{"formula": "unsupported (100) nanosheet comprising 8 cationic layers of t-HfO2 (P42/nmc)", "case": "indices w.r.t. 3.6×3.6×5.2 Å cell, O swapped for 2 F on both sides, 1× per side per 37 Å²", "xc": "r2SCAN+rVV10", "remark": "not checked against measurements; it may have no barrier to the lower form; only metastable", "Δd_1,2/d_bulk (cation layers counted from the surface, average of both surfaces) [%]": -17.3, "Δd_2,3/d_bulk (cation layers counted from the surface, average of both surfaces) [%]": 12.1, "Δd_3,4/d_bulk (cation layers counted from the surface, average of both surfaces) [%]": -6.5, "Δd_4,5/d_bulk (cation layers counted from the surface, average of both surfaces) [%]": 5.9}